With r²SCAN+rVV10, we obtain for TiN(100) (Fm$\bar{3}$m) deposited on Pt$_{2}$Si(100) (I4/mmm) an interface separation energy of 1.74 J/m2, a shortest distance across the interface of 1.93 Å and a contact potential of -2.53 eV.
Calculations on the Ga$_{0.125}$In$_{0.875}$As–Al$_{0.5}$In$_{0.5}$As heterointerface, (001) orientation, at the in-plane lattice constant of InP with HSE06 with spin–orbit coupling yield a conduction band offset (Al0.5In0.5As relative to Ga0.125In0.875As) of 0.678 eV, a valence band offset (Ga0.125In0.875As relative to Al0.5In0.5As) of 0.382 eV, a calculated energy gap of Ga0.125In0.875As of 0.369 eV and a calculated energy gap of Al0.5In0.5As of 1.43 eV.
Calculations on C(0001) (P6$_{3}$/mmc) deposited on Ge$_{2}$Sb$_{2}$Te$_{5}$(0001) (P$\bar{3}$m1) with r²SCAN+rVV10 (remark: this method failed a lab check: work of separation) yield an interface separation energy of 0.307 J/m2.
With r²SCAN+rVV10, we obtain for Pt(100) (Fm$\bar{3}$m) deposited on SrGa$_{4}$(112) (I4/mmm) an interface separation energy of 3.91 J/m2, a shortest distance across the interface of 2.47 Å and a contact potential of 1.99 eV.
With r²SCAN+rVV10 with HSE06 band edges, we obtain for the InSe(0001) (P$\bar{6}$m2)/Rb$_{2}$SnCl$_{6}$(111) (Fm$\bar{3}$m) heterointerface a valence band offset (InSe relative to Rb$_{2}$SnCl$_{6}$) of 2.23 eV and a conduction band offset (InSe relative to Rb$_{2}$SnCl$_{6}$) of -0.439 eV.
With r²SCAN+rVV10 with HSE06 band edges, we obtain for the MgB$_{7}$(001) (Imma)/InAs(110) (F$\bar{4}$3m) heterointerface, fit 2 a valence band offset (MgB$_{7}$ relative to InAs) of -0.792 eV and a conduction band offset (MgB$_{7}$ relative to InAs) of 1.07 eV.
Calculations on ZnO$_{2}$H$_{2}$(001) (P2$_{1}$2$_{1}$2$_{1}$) deposited on Al$_{2}$O$_{3}$(01$\bar{1}$2) (R$\bar{3}$c) with r²SCAN+rVV10 yield an interface separation energy of 2.10 J/m2, a shortest distance across the interface of 1.86 Å and an interfacial dipole of -0.165 eV.
With r²SCAN+rVV10, we obtain for F-43m InSb(110) on F-43m YNiBi(110) an interface separation energy of 1.68 J/m2, a shortest distance across the interface of 2.58 Å and an interfacial dipole of 0.326 eV.
With r²SCAN+rVV10 with HSE06 band edges, we obtain for the Sr$_{2}$Nb$_{2}$O$_{7}$(010) (Cmc2$_{1}$)/InGaAs$_{2}$(100) (P$\bar{4}$m2) [zincblende (110)] heterointerface a valence band offset (Sr$_{2}$Nb$_{2}$O$_{7}$ relative to InGaAs$_{2}$) of -4.14 eV and a conduction band offset (Sr$_{2}$Nb$_{2}$O$_{7}$ relative to InGaAs$_{2}$) of -0.652 eV.
Calculations on Fm-3m Pt(100) on Pnma LaInO3(100) with r²SCAN+rVV10 yield a shortest distance across the interface of 2.04 Å and an interfacial dipole of 1.39 eV.
Calculations on the Sr$_{2}$Nb$_{2}$O$_{7}$(010) (Cmc2$_{1}$)/BeS(110) (F$\bar{4}$3m) heterointerface with r²SCAN+rVV10 with HSE06 band edges yield a valence band offset (Sr$_{2}$Nb$_{2}$O$_{7}$ relative to BeS) of -1.27 eV and a conduction band offset (Sr$_{2}$Nb$_{2}$O$_{7}$ relative to BeS) of -1.30 eV.
Calculations on CdS(10$\bar{1}$0) (P6$_{3}$mc) deposited on SnO$_{2}$(110) (P4$_{2}$/mnm) with r²SCAN+rVV10 yield an interface separation energy of 1.21 J/m2, a shortest distance across the interface of 2.17 Å and an interfacial dipole of -0.985 eV.
Calculations on P63/mmc NbSe2(0001) on C2/m ZnV2O6(201) with r²SCAN+rVV10 with HSE06 band edges (remark: this method failed a lab check: a barrier's change between two metals on one substrate) yield an electron barrier height of 0.589 eV and a hole barrier height of 2.99 eV.
Calculations on Nb$_{2}$C(100) (Pnma) deposited on TiSi$_{2}$(010) (Cmcm) with r²SCAN+rVV10 yield an interface separation energy of 3.47 J/m2, a shortest distance across the interface of 2.07 Å and a contact potential of -0.564 eV.
Calculations on Nb$_{3}$Si$_{2}$(100) (P4/mbm) deposited on Cu(110) (Fm$\bar{3}$m), fit 3 with r²SCAN+rVV10 yield an interface separation energy of 3.93 J/m2, a shortest distance across the interface of 2.24 Å and a contact potential of -1.09 eV.
Calculations on Na(110) (Im$\bar{3}$m) deposited on KErTe$_{2}$(0001) (R$\bar{3}$m), fit 2 with r²SCAN+rVV10 yield a shortest distance across the interface of 3.01 Å and an interfacial dipole of 1.75 eV.